First-principles data

According to rev-vdW-DF2, the reaction Mo(cyclo[CCHCHCHCH])CpCl2* → MoCpCl2* + cyclo[CCHCHCHCH]* on Mo(110) (remark: this method puts whole depositions too far uphill) has a surface reaction energy ΔE, each adsorbate in its own cell of 0.60 eV.